DFT results

formula; space group; theory; formation energy [eV/atom]
KBiCdO4; P2_1/m, #11; r2SCAN+rVV10; -1.3
thiospinel magnesium thiochromite; -; r²SCAN; -1.2
HfReSi; P-62m; r²SCAN; -0.8
Cs3NbTe4; Cmc2_1, #36; GGA-PBE; -0.8